Calculations on a (010)-oriented orthorhombic Tb2Mg3Ni2 surface in Cmmm with RPBE yield a final-state energy EFS for CH4 dissociation (adjacent fragments, RPBE) of -0.07 eV.